Computed values

| formula | space group | functional | heat of formation [eV atom⁻¹] |
|---|---|---|---|
| Ca4Ta2O9 | P63/m | r2SCAN+rVV10 | -3.35 |
| PrCrO3 | R-3c | SCAN+rVV10 | -3.25 |